Simulation summary

compound	symmetry	case	method	remark	result
SrCa₂YPt intermetallic	P4/mmm	neutral V_{Ca} (site 2 of 2), supercell of 30 atoms	r2SCAN+D3(BJ)-ATM	-	near-Fermi-level density of states (DOS, window half-width ≈ 0.4 eV) 0.830 states/eV per atom
Fe3Ir	Pmmn	(100) surface, 8.0 Å film	WC	doubtful	near-Fermi-level density of states (DOS, window half-width ≈ 0.2 eV) 1.147 states/eV per atom; spin polarization near E_F -19.65 %; largest on-site spin moment 2.226 μ_B
ytterbium aluminum germanide YbAl₂Ge₂	P3̄m1	-	DFT (r2SCAN)	-	calculated energy gap 0.00 eV
(112̄0) HgCd₃S₂Se₂ surface	R3m	8.4 Å thick layer	hybrid DFT (HSE06)	-	calculated smallest direct gap 2.100 eV
CrPt6Sb	P4/mmm	neutral Sb vacancy, 32-atom cell	DFT (r2SCAN)	doubtful	cell spin magnetic moment 14.12 μ_B
barium gallium germanide Ba₃Ga₂Ge₂	Immm	Pb_{Ga}, 1 in every 10 substituted	r2SCAN+rVV10	doubtful: it includes the strain energy of another functional's geometry	energy of substitution 0.28 eV
Hf7TiC8	C2/m	neutral C vacancy (site 3 of 3), 32-atom cell, from the pure elements	hybrid DFT (HSE06)	doubtful: it includes the strain energy of another functional's geometry	formation energy 1.28 eV
AlGaBP₃	P3m1	Te_{P} (next to 1 B), 1 in every 27 substituted	hybrid DFT (HSE06)	-	calculated width of the largest electronic gap close to E_F 1.602 eV; calculated occupied-unoccupied gap 0.000 eV
RbTbS2	R-3m	-	DFT (r2SCAN)	-	calculated occupied-unoccupied gap 1.297 eV
Pt₄As₇N	R3	-	DFT (r2SCAN)	-	near-Fermi-level density of states (DOS, window half-width ≈ 0.4 eV) 0.147 states/eV per atom
MgGeSn₂O₆	R3	Bi_{Sn} (site 1 of 2), 1 in every 8 substituted	MACE-MPA-0 (machine-learned potential)	-	energy of substitution 0.27 eV
titanium nickel silicide TiNi₂Si₃	I4/mmm	-	hybrid DFT (HSE06)	-	near-Fermi-level density of states (DOS, window half-width ≈ 0.4 eV) 0.328 states/eV per atom